Simulation summary

Task: estimate the transition-state theory on rev-vdW-DF2//r²SCAN+rVV10 result for the reaction Ti(NMe2)4 → Ti(NMe2)3* + NMe2* (Ti(NMe2)4 = tetrakis(dimethylamido)titanium) at a full inhibitor layer of aniline (bound by aniline → C6H6N* + ½ H2; 1.9 per nm²) on bare Ru(0001) surface (1.57 nm² cell, gas at 10 Pa) (remark: not checked against measurements; from a constrained structure, not a true saddle; the product can fall back, so it assumes a further step that takes 1 s; with estimated vibrations).
Answer: log10 of the net rate per site in s⁻¹, ignoring competing reactions (150 °C) -15.1, log10 of the net rate per site in s⁻¹, ignoring competing reactions (250 °C) -16.1 and log10 of the net rate per site in s⁻¹, ignoring competing reactions (350 °C) -16.7